Calculated properties

Q: What does r2SCAN meta-GGA give for TaPdAu2 (Pmmn, #59)?
A: The volume is 17 Å³ per atom.

Q: What does r²SCAN+rVV10 give for BaCdBiAs (I4/mmm, #139)?
A: The density is 7.36 g/cm³, the energy above competing phases is 16 meV/atom, the cohesive energy is 3.08 eV/atom and the states at Fermi level is 0.08 per eV per atom.